compound  case  theory  remark  mixing energy relative to isostructural TaS₂ and PtS₂ sheets [meV per atom]
Ta₃PtS₈  atomically thin sheet  PBE  doubtful: the cell and its end members may not have kept one structure  92.86